Computed values

Q: What does r2SCAN+rVV10 give for the etch step (*O)3Si(OH) + H2O(g) → (*O)2Si(OH)2 + *OH (H2O breaking the Si-O back bond, with a neighbouring group of the surface as the proton's relay) on a-SiO₂ slab carrying 1.4 free OH per nm² of surface (four-coordinate Si site, Si-O = 1.62/1.63/1.65/1.66 Å in the initial state, 1.63 Å bond dissociates, 1.45 nm² periodic cell) (remark: one patch of a glass that a learned potential made; one site of one small amorphous model; other bonds change too; the surface is metastable, as it has a lower form)?
A: The d(Si–O) of the new bond in the product is 1.60 Å, the shorter formed O–H bond length, final state is 0.96 Å and the longer new O-H bond, product-state length is 0.96 Å.